[detailed balance with unit sticking on RPBE//rev-vdW-DF2] HMe-amd adsorbed on Si-terminated IrSi(011) (axes b < a < c), HMe-amd: N,N'-dimethylacetamidine (remark: the same calculation in rev-vdW-DF2 missed its lab check on binding energies): log10 of the desorption rate constant in s⁻¹ (200 °C) = 6.6, log10 of the desorption rate constant in s⁻¹ (300 °C) = 8.6, log10 of the desorption rate constant in s⁻¹ (400 °C) = 9.9
[HSE06] interstitial H in amorphous InGaZnO4 (cooled at 270 K/ps) (remark: a learned potential made the glass; not checked against measurements): standard deviation over sites of the lowest single-hop barrier (charge +1, the proton moves to another O) = 0.29 eV
[r²SCAN+rVV10//rev-vdW-DF2] *Mo(NH)I4 + *H → *Mo(NH)I3 + *HI over Mo/N-terminated β-phase Mo2N(001) (remark: this method puts whole depositions too far uphill; a pose with a barely broken bond is lower; close to its periodic image, so may depend on the cell's size; the program warned about an electronic state): reaction energy (each species adsorbed separately) = 1.15 eV
[r²SCAN + transition-state theory] interstitial hydrogen in amorphous indium gallium zinc oxide (In:Ga:Zn = 1:3:6), sample mean (remark: a learned potential made the glass; the activation energy is too high, to judge by measurements): log10 of the defect's diffusivity in cm²/s (charge +1, at 100 °C) = -16.1, log10 of the defect's diffusivity in cm²/s (charge +1, at 200 °C) = -13.0, log10 of the defect's diffusivity in cm²/s (charge +1, at 300 °C) = -11.0, log10 of the defect's diffusivity in cm²/s (charge +1, at 400 °C) = -9.6
[HSE06-D3(BJ)//r²SCAN+rVV10] amorphous Ta2O5 with 4.7 OH per nm², reaction O-H* + Ru(PhEt)(Et-chd) → O-Ru(PhEt)(Et-chd·H)* (Ru(PhEt)(Et-chd) = (1-ethyl-1,4-cyclohexadiene)(ethylbenzene)ruthenium), 1.27 nm² cell (remark: r2SCAN+rVV10 missed its lab check on barriers; a lower path may exist; a structure isn't fully relaxed; one patch of a glass that a learned potential made; the slab has a lower form): activation barrier (from the adsorbed state) = 0.67 eV, transition-state energy (relative to the separated reactants) = -1.03 eV
[rev-vdW-DF2 with HSE06 band edges] zinc-blende ZnSe in F-43m, Na_Zn center, chemical potentials referenced to the elemental phases (remark: not checked against measurements): formation energy with Fermi level in mid gap = 0.49 eV, most stable charge with Fermi level in mid gap = -1 e
[dielectric-dependent range-separated hybrid r²SCAN] WS2 (2H, freestanding monolayer, 2% biaxial tension) with S in place of one W atom: most stable charge with Fermi level in mid gap = 0.00 e, highest stable charge = 1 e, lowest stable charge = -1 e
[r²SCAN+rVV10] regular Ge–Ge bond near the Ge(001)/GeO2 interface, 1.1 Å into the Ge from interface 1, total charge 0, reaction: among the atoms of Ge-Ge + NH3, a step that breaks Ge-Ge, Ge-Ge, Ge-N and N-H and forms Ge-H, Ge-N and Ge-H (remark: one path at one site in one model; not checked against measurements): energy of the initial state relative to the neutral site alone and NH3 in the gas = -0.48 eV, energy of the final state relative to the neutral site alone and NH3 in the gas = 2.12 eV
[rev-vdW-DF2] NiCp2 adsorbed on bare Cu(111), intact molecule, surface coverage 1.14 nm^-2 (remark: the same calculation in r2SCAN+rVV10 missed its lab check): adsorption energy (negative if bound) = -0.82 eV
[RPBE on rescaled r²SCAN geometries] copper dialuminide in I4/mcm, B trapped at a vacancy of Cu (remark: not checked against measurements): log10 of the vacancies per host atom needed to trap half of the B (100 °C) = -6.9, log10 of the vacancies per host atom needed to trap half of the B (400 °C) = -4.1, log10 of the vacancies per host atom needed to trap half of the B (800 °C) = -2.9
[r²SCAN+rVV10] otherwise H-covered Si(001)-(2×1) with SB steps (rebonded), reaction Ge2H6(g) → GeH3* + GeH3* (dissociative adsorption) at two neighbouring rebonded atoms at a step's foot (bare Si and bare Si), 4.73 nm² supercell (remark: other bonds change too; the product isn't quite the equation's): zero-point correction to the reaction energy (from the separated reactants to the product) = -0.02 eV
[LAK on r²SCAN geometries] Si3Ge (P-4m2) with Bi on 0.694% of the Si sites (2.5×10²⁰ cm⁻³), ordered alloy, periodic array of neutral dopants, site beside 2 Si and 2 Ge, at the undoped r2SCAN lattice, site symmetry mm2, no spin-orbit coupling (remark: the same calculation in HSE06 missed its lab check; another form is close in energy, and other methods may prefer it; the sampled k-points may miss some valleys): optical effective mass (undoped host with as many electrons in jellium) = 0.450 m_e, unscreened plasma energy (undoped host with as many electrons in jellium) = 0.877 eV